Calculated properties

At the r²SCAN level, Cl(i) in Hf3ScN4 (Pm-3m, No. 221) shows a change in total magnetization of the cell upon insertion of one Cl atom of 0.00 Bohr magnetons.
According to r²SCAN, Cl(i) in HfY2N3 (Immm, No. 71) has a change in total magnetization of the cell upon insertion of one Cl atom of 0.00 Bohr magnetons.
According to r²SCAN, interstitial Cl in rock-salt InAs (Fm-3m) has a change in total magnetization of the cell upon insertion of one Cl atom of 0.00 Bohr magnetons.
At the r²SCAN level, Cl(i) in CdMgO2 (R-3m, No. 166) shows a change in total magnetization of the cell upon insertion of one Cl atom of 1 Bohr magnetons.